the reaction Ru(dmpd)2* → Ru(dmpd)* + dmpd* on Ru(10-15) precovered with 5.9 CO per nm² (1.69 nm² cell, dmpd: 2,4-dimethylpentadienyl) was studied in rev-vdW-DF2 (remark: this method missed its lab check on clean surfaces' barriers; a lower path may have been missed; any barrier to entering the layer is left out; DFT didn't follow the whole path), where its transition-state energy referenced to the vapor-phase reactant equals -3.37 eV.
N2H4* decomposition to NH2NH* and H* on the (111) face of iridium carrying 1.9 acetylacetonate groups per square nanometer (1.61 nm² cell, acac: acetylacetonate) was studied in r2SCAN+rVV10//rev-vdW-DF2 (remark: the same calculation in rev-vdW-DF2 missed its lab check on clean surfaces' barriers; any barrier to entering the layer is left out), where its transition-state energy referenced to the vapor-phase reactant equals -1.15 eV.
CH3CH(CH3)OH* → CH3CH(CH2)OH* + H* on Mo(110) precovered with 5.3 Br/nm² (supercell area of 1.12 nm²) was studied in r2SCAN+rVV10//rev-vdW-DF2 (remark: the same calculation in rev-vdW-DF2 missed its lab check on clean surfaces' barriers; any barrier to entering the layer is left out), where its transition-state energy referenced to the vapor-phase reactant equals 0.01 eV.
bond scission in RhCl(PF3)2* to give RhCl(PF3)* and PF3* on Rh(211) with a pre-existing CH3 adlayer of density 7.9 nm⁻² (supercell area of 1.78 nm²) was studied in r2SCAN+rVV10//rev-vdW-DF2 (remark: the same calculation in rev-vdW-DF2 missed its lab check on clean surfaces' barriers; the layer rearranges into a higher form than its reference, and a lower one may exist; the search may have missed a lower arrangement of the layer; only an estimate, as no saddle converged; the slab's lower magnetic state isn't used), where its transition-state energy referenced to the vapor-phase reactant equals -1.49 eV.